Computed values

compound & symmetry & case & method & remark & result \\
\hline
ZnCo3Mn5Nb3 & P3m1 & +1.5% uniaxial strain along [0001] & PBEsol & - & mean atomic volume 12 Å³ per atom \\
AgAu & P21/m & - & optPBE-vdW & - & mean atomic volume 18 Å³ per atom \\
RbNaPo & P4/nmm & - & PBEsol & - & bulk modulus K 16 GPa \\
Ti4N3O & Cmmm & on the lattice of Ti4C3O & PBEsol & - & DOS within ~0.2 eV of E_F 0.408 states/eV per atom \\
C10H16N4O4 & P21/c & at 1 GPa & HSE06+D3(BJ) & - & calculated minimum direct band gap 4.935 eV \\
VTa7 & R-3m & - & SevenNet-l3i5 (machine-learned potential) & - & bulk modulus K 197 GPa \\
MgCaRb2Sb2 & P-4m2 & -1% uniaxial strain along [001] & PBEsol & - & electron effective mass 0.16 m0 \\
Co2Fe5Mn & I4/mmm & - & MEAM (force field) & - & bulk modulus K 194 GPa \\
Fe3Ti3CN5 & P3m1 & - & PBEsol & - & ΔE_f -0.8 eV per atom \\
Ni3RuV2 & P4/mmm & - & r2SCAN & - & lowest ω_opt(Γ) (< 0 if imaginary) 101.3 cm^-1 \\
AlNaSiO4 & I-4 & - & PBEsol & doubtful & directionally averaged hole effective mass (harmonic mean) 5.555 m0 \\
C2H7N3S2 & P-1 & at 3 GPa & HSE06+D3(BJ) & doubtful: the cell may not be fully relaxed & calculated minimum direct band gap 2.342 eV \\
HfAg2SeO6 & R3 & on the lattice of Ag2HfTeO6 & r2SCAN & - & median optical transition energy 6.694 eV \\
TaLu2YO7 & Cmcm & +2.25% biaxial strain in the (001) plane, other dimensions held & r2SCAN & - & directionally averaged hole effective mass (harmonic mean) 1.564 m0; elastic strain energy 14.25 meV atom⁻¹; mean in-plane stress σ_∥ (positive = tensile) 8.127 GPa \\
VNbCu2O6 & R3 & -3% uniaxial strain along [0001] & WC & doubtful & electron effective mass 2.62 m0 \\
Cu3Au-type Cu3Pt & - & +1% biaxial strain in the (110) plane & LDA & - & DOS within ~0.2 eV of E_F 0.458 states/eV per atom \\
NbMnO3 & R-3c & - & PET-OMat-S (machine-learned potential) & without LO-TO splitting & maximum zone-center phonon frequency (no LO-TO splitting) 614 cm^-1 \\
Al2In4P5As & P3m1 & on the lattice of In4Ga2P5As & r2SCAN & - & mean nearest-neighbour distance 2.476 Å; average of the 4 shortest interatomic distances from the Al site 2.445 Å \\
TaScBa2O6 & P4/mmm & -1.5% uniaxial strain along [001] & PBEsol & - & lowest ω_opt(Γ) (< 0 if imaginary) -80.33 cm^-1 \\
C6H6N2OSe2 & P21 & - & r2SCAN+D3(BJ) & doubtful & electron effective mass 5.32 m0 \\
CsTaCl6 (caesium hexachlorotantalate) & C2/m & - & vdW-DF-C09 & doubtful: it relaxed to a cell whose proportions differ from the given one's by over 8% & electron effective mass 1.20 m0 \\
Mn3Se4 & P63/m & no spin & MS0 & doubtful: it includes the strain energy of another functional's geometry & ΔE vs. FM start 995.6 meV per Mn atom \\
In4NPAs2 & P3m1 & at 2 GPa & PET-MAD-S 1.6 (machine-learned potential) & - & mean atomic volume 24 Å³ per atom \\
CuGePS & R3m & - & LDA & - & DOS within ~0.2 eV of E_F 0.080 states/eV per atom \\